Simulation summary

α-cristobalite SiO2(101) with a single-silanol surface concentration of 4.9 × 10¹⁴ cm⁻², reaction O-AlMe(OiPr)* + N2H4 → O-Al(OiPr)(NHNH2)* + CH4 (co-reactant's ligand exchange; following O-H* + AlMe2(OiPr) → O-AlMe(OiPr)* + CH4; the grafted Al is bonded to one O and one OH of the surface), A_cell = 1.63 nm²; r2SCAN+rVV10 (remark: not checked against measurements; includes a rearrangement of the surface); ΔE_ads of the pre-reaction complex (negative when bound): -1.01 eV
H-covered Ge(110), reaction Ga(CH3)3(g) + H* → Ga(CH3)2* + CH4(g) (exchange with a surface group; the two bonds swap partners) at a surface Ge atom, in-plane supercell area 1.36 nm²; ωB97M-V//r2SCAN+rVV10 (remark: not checked against measurements); adsorption energy of the reactant before it reacts (negative values mean binding): -0.45 eV; E(separated products) − E(separated reactants): -1.02 eV; product-complex energy relative to the separated reactants (products adsorbed, not yet desorbed): -1.19 eV; E_des of the gaseous product: 0.17 eV
NH-terminated TiN(111) with NH at every N site of the next layer, reaction N-H* + SiH2Cl2 → N-SiH2Cl* + HCl (first ligand exchange), in-plane supercell area 0.93 nm²; r2SCAN+rVV10 (remark: not checked against measurements); adsorption energy of the reactant before it reacts (negative values mean binding): -0.35 eV; E(separated products) − E(separated reactants): -0.42 eV; product-complex energy relative to the separated reactants (products adsorbed, not yet desorbed): -0.73 eV; E_des of the gaseous product: 0.30 eV
δ-phase ZnCl2(100), ligand transfer Cl* + Sn(acac)2 → acac* + SnCl(acac), which hands acac to a top Zn atom (originally bonded to 4 Cl), 1.82 nm² slab cell; ωB97M-V//r2SCAN+rVV10 (remark: not checked against measurements); ΔE_ads before reaction (negative if bound): -0.77 eV; final-state energy before desorption, relative to the separated reactants: 0.30 eV; energy of reaction from isolated reactants to desorbed products, with the surface in its most stable structure found: -0.18 eV
monoclinic ZrO2 (001) surface without adsorbates, etch step *ZrCl + HCl(g) → *ZrCl-Cl + H (on 1 O), where Cl is shared with Zr (HCl splitting its H-Cl bond; once the site has reacted with 1 HCl), A_cell = 1.07 nm²; r2SCAN+rVV10 (remark: not checked against measurements; the surface is metastable, as it has a lower form); ΔE_ads prior to reaction (< 0 when bound): -0.52 eV; ΔE (separated reactants → product): -1.21 eV; ΔE_min of the same dissociation, separated reactants → lowest product found, any bonding: -1.94 eV
β-Si3N4(0001) surface with 6.0 NH2/nm² and 6.0 NH/nm², reaction N-H* + CoCp(CO)2 → N-Co(CO)2* + CpH (first ligand exchange), in-plane supercell area 1.50 nm²; HSE06-D3(BJ)//r2SCAN+rVV10 with a ωB97M-V cluster correction (remark: not checked against measurements); adsorption energy of the reactant before it reacts (negative values mean binding): -0.55 eV; E(separated products) − E(separated reactants): 1.76 eV
fluorinated bixbyite In2O3(111), with 3.4 F per nm², ligand transfer F* + HCl → Cl* + HF, which hands Cl to a top In atom (originally bonded to 3 O and 3 F), 1.78 nm² cell; HSE06-D3(BJ)//r2SCAN+rVV10 (remark: not checked against measurements; the reagent may bind far more strongly at the surface's O); ΔE_ads before reaction (negative if bound): -0.23 eV
H-saturated Si(100)-2×1 (two H per dimer, one on each Si), reaction Si-H* + BCl3 → Si-Cl* + BHCl2 (ligand's swap with surface hydrogen), A_cell = 1.18 nm²; HSE06-D3(BJ)//r2SCAN+rVV10 (remark: not checked against measurements); ΔE_ads of the pre-reaction complex (negative when bound): -0.37 eV; net energy change from isolated reactants to isolated products: -0.26 eV; reaction energy ΔE from non-interacting reactants to adsorbed products, desorption not included: -0.44 eV; desorption energy E_des of the gaseous product: 0.18 eV
(0001)-oriented α-Al2O3 with a hydroxylated surface, 15.3 bridge-bonded OH per nm², reaction O-H* + Ir(acac)3 → O-Ir(acac)2* + Hacac (first ligand exchange), in-plane supercell area 1.37 nm²; r2SCAN+rVV10 (remark: not checked against measurements; a bond of the adsorbed molecule has already changed; a structure isn't fully relaxed); adsorption energy of the reactant before it reacts (negative values mean binding): -0.99 eV
bare GaP(110), etch step HBr(g) → Br (on 1 Ga) + H (on 1 P) (HBr splitting its H-Br bond, starting over Ga and P), 1.25 nm² cell; RPBE//r2SCAN+rVV10 (remark: not checked against measurements); ΔE_ads before reaction (negative if bound): 0.06 eV; ΔE_rxn (separated reactants → product): -0.91 eV; net energy change ΔE from infinitely separated reactants to the lowest-energy product structure found for the same dissociation (whether or not bonded as in the equation): -1.10 eV
bare a-HfO2 slab, etch step *HfF + HF(g) → *HfF-F + H (on 1 O), where F is shared with Hf (HF splitting its H-F bond; once the site has reacted with 1 HF), 1.19 nm² slab cell; HSE06-D3(BJ)//r2SCAN+rVV10 (remark: not checked against measurements; one patch of a glass that a learned potential made); ΔE_ads before reaction (negative if bound): -0.52 eV; ΔE_rxn (separated reactants → product): -0.37 eV
clean (110) surface of GaAs, reaction Si2H6(g) → SiH3* + SiH3* (dissociative adsorption; SiH3 goes to the Ga atom and SiH3 to the As atom) at two top atoms that face each other across a trough (bare Ga and bare As), in-plane supercell area 1.35 nm²; RPBE//r2SCAN+rVV10 (remark: not checked against measurements); adsorption energy of the reactant before it reacts (negative values mean binding): 0.27 eV; reaction energy ΔE, separated reactants → product: 0.50 eV